DFT results

LiScSb in P4/nmm
functional: r2SCAN+rVV10
formation energy: -0.70 eV/atom

GaCrCo2 in Fm-3m
functional: DFT (r2SCAN)
bulk modulus: 217 GPa

Ni2O5S in C2/m
functional: hybrid DFT (HSE06)
volume: 12.3 Å³/atom

PdH6C4O4 (palladium acetate) in P2_1/m
functional: r2SCAN+rVV10
density: 2.30 g/cm³
energy above competing phases: 184 meV/atom
cohesive energy: 4.64 eV/atom

GaCa3As3 in Pnma
functional: hybrid DFT (HSE06)
calculated least direct gap: 1.01 eV
calculated band gap with spin-orbit coupling: 0.93 eV

(0001) rosiaite-type strontium metaantimonate surface
functional: DFT (r2SCAN)
remark: may be polar
surface energy: 2.20 J/m2

AgTe3 in Im-3m
functional: DFT (r2SCAN)
formation energy: -0.01 eV/atom

(012) ordered KTe0.5S1.5 surface in P2_1/c
functional: r2SCAN+rVV10
surface energy: 0.27 J/m2

CaYAlO4 (CALYO) in R3m
functional: DFT (r2SCAN)
bulk modulus: 140 GPa

wurtzite cadmium telluride, F at an interstitial site
functional: r2SCAN+rVV10
volume that one added F atom takes up: -2.0 Å³
change of the cell's net moment with one F atom added: 0.00 μB

Ni2InO4 in Fd-3m
functional: DFT (r2SCAN)
largest atomic moment: 1.32 μB
magnetisation: 0.46 T
size of the spin polarisation at Fermi level: 100 %
lead of parallel spins over the best other order: 10 meV per magnetic atom

Y2Te5 in Cmcm
functional: r2SCAN+rVV10
density: 6.52 g/cm³
energy above competing phases: 16 meV/atom
cohesive energy: 4.22 eV/atom
states at Fermi level: 0.16 per eV per atom

RuPb15Te24 in P1
functional: r2SCAN+rVV10
shear modulus: 11 GPa
Young's modulus: 30 GPa

Ga4Co in R-3m
functional: r2SCAN+rVV10
bulk modulus: 83 GPa

HgAs2 in I4_122
functional: r2SCAN+D4
formation energy: 0.03 eV/atom

Hf4ON in P2_1/c, neutral missing N atom
functional: DFT (r2SCAN)
change of the net moment by a vacancy: 0.00 μB

IrNiMg in Imma
functional: r2SCAN+rVV10
bulk modulus: 181 GPa

(011) CuLaTeSe surface in P2_1/c
functional: r2SCAN+rVV10
surface energy: 0.66 J/m2

Tl3KSe2 in C2/m
functional: r2SCANh
magnetic moment: 0.00 μB/atom

yttrium hafnate pyrochlore
functional: DFT (r2SCAN)
Fröhlich coupling α of the electrons: 2.56
binding of the electrons' large polaron: 177.0 meV
mass of the electrons' large polaron: 1.160 mₑ
electronic permittivity behind the polarons: 4.20
static permittivity behind the polarons: 35.9
mean energy of the longitudinal polar phonons: 67 meV

V11NiO18 in P1
functional: DFT (r2SCAN)
bulk modulus: 227 GPa

Sc6Ba5O14 in Cmc2_1
functional: r2SCAN+U ΔSCF, scaled to measurement
estimated energy of Ce³⁺'s lowest 4f-5d absorption: 3.38 eV

Sc5GeSe5 in C2/m
functional: DFT (r2SCAN)
density: 4.73 g/cm³
energy above competing phases: -18 meV/atom
cohesive energy: 5.12 eV/atom
states at Fermi level: 0.23 per eV per atom

antiperovskite manganese copper nitride
functional: DFT (r2SCAN)
volume: 12.2 Å³/atom